Q: What does r2SCAN on r2SCAN+rVV10 geometries give for iron-doped 2H-WSe2 (P63/mmc) at a doping level of 6.7×10²⁰ atoms/cm³ (4.17% W-site substitution) (layered bulk, ordered neutral dopant array, undoped-host r2SCAN+rVV10 cell, -6m2 site, no SOC) (remark: not checked against measurements; another form is close in energy, and other methods may prefer it)?
A: The shift on doping of the lowest level into which the conduction band edge splits (majority spin) is 0.056 eV, the spectral weight of the lowest level into which the conduction band edge splits (majority spin) is 67 %, the shift on doping of the second-lowest level into which the conduction band edge splits (majority spin) is 0.282 eV and the spectral weight of the second-lowest level into which the conduction band edge splits (majority spin) is 17 %.

Q: What does r²SCAN give for Pb-substituted InAs (F-43m, 3.12% Pb occupancy on the In site, 5.6×10²⁰ cm⁻³) (periodically repeated neutral impurity, at the pure host's r2SCAN+rVV10 lattice constants, SOC not included) (remark: not checked against measurements; the doped cell's gap is inverted; its carriers are neither clearly free nor bound)?
A: The shift on doping of the lowest level into which the conduction band edge splits (majority spin) is -0.154 eV, the spectral weight of the lowest level into which the conduction band edge splits (majority spin) is 88 %, the shift on doping of the second-lowest level into which the conduction band edge splits (majority spin) is 0.578 eV and the spectral weight of the second-lowest level into which the conduction band edge splits (majority spin) is 11 %.

Q: What does HSE06 on r2SCAN geometries give for 4H-SiC:S (P63mc, [S] = 1.3×10²¹ cm⁻³, 2.78% of C sites) (neutral periodic dopants at a hexagonal site (4 Si neighbours), undoped r2SCAN lattice, m site symmetry, no spin-orbit) (remark: not checked against measurements; another form is close in energy, and other methods may prefer it; the conduction band edge is ill-defined)?
A: The shift on doping of the lowest level into which the conduction band edge splits is -0.940 eV, the spectral weight of the lowest level into which the conduction band edge splits is 29 %, the shift on doping of the second-lowest level into which the conduction band edge splits is -0.073 eV, the spectral weight of the second-lowest level into which the conduction band edge splits is 47 %, the shift on doping of the third-lowest level into which the conduction band edge splits is 0.422 eV and the spectral weight of the third-lowest level into which the conduction band edge splits is 20 %.

Q: What does LAK on r2SCAN geometries give for substitutionally W-doped MgZnO2 (Pmc21, 6.25% of Zn sites, 1.3×10²¹ cm⁻³) (ordered alloy, periodic array of neutral dopants, at the undoped r2SCAN lattice, site symmetry 1, no spin-orbit coupling) (remark: not checked against measurements; another form is close in energy, and other methods may prefer it; the conduction band edge is ill-defined)?
A: The shift on doping of the lowest level into which the conduction band edge splits (minority spin) is -0.902 eV, the spectral weight of the lowest level into which the conduction band edge splits (minority spin) is 40 %, the shift on doping of the second-lowest level into which the conduction band edge splits (minority spin) is 0.508 eV and the spectral weight of the second-lowest level into which the conduction band edge splits (minority spin) is 54 %.

Q: What does LAK on r2SCAN geometries give for diamond-structure Ge (Fd-3m) in which Mn replaces 1.56% of the atoms (N_Mn = 6.8×10²⁰ cm⁻³) (periodic neutral impurities, r2SCAN lattice of the undoped host, spin-orbit coupling neglected, conduction band minimum taken at the L point) (remark: not checked against measurements; its carriers are neither clearly free nor bound)?
A: The shift on doping of the lowest level into which the conduction band edge splits (minority spin) is 0.033 eV, the spectral weight of the lowest level into which the conduction band edge splits (minority spin) is 80 %, the shift on doping of the second-lowest level into which the conduction band edge splits (minority spin) is 0.301 eV and the spectral weight of the second-lowest level into which the conduction band edge splits (minority spin) is 10 %.